DFT results

According to mBEEF, Ga₄La₃Pd₂Pt₂ in Immm (remark: doubtful: it includes the strain energy of another functional's geometry) has an E_mix (ref. La₃Pd₄Ga₄ and La₃Pt₄Ga₄, both Immm) of -26.61 meV/atom.